At the MACE-MPA-0 (machine-learned potential) level, trigonal BaLaPd₂P₂ (space group P3̄m1, #164) shows a formation energy from the elements of -1.15 eV/atom.